1. gaseous GeH3(hmds), name: (bis(trimethylsilyl)amino)germane: ωB97X-D3(BJ) Hirshfeld charge on Ge 0.35 e, Hirshfeld charge of each terminal hydrogen attached directly to the central germanium -0.07 e, summed Hirshfeld atomic charges of the bis(trimethylsilyl)amido ligand -0.16 e